HSE gives TiTa4Re5 (P4/mmm, #123) a formation energy of -0.6 eV/atom.